Task: estimate the r²SCAN result for Nb$_{\mathrm{Mo}}$ in tetragonal Mo$_2$Si [I4/mcm] (1 of 16 replaced).
Answer: substitution energy E$_{sub}$ -0.47 eV

Task: estimate the optB88-vdW result for Sr substituting for Ca in Ca2MgPd4Sb3 [P-4m2] (1 in 8) (remark: doubtful: it includes the strain energy of another functional's geometry).
Answer: substitution energy E$_{sub}$ -0.25 eV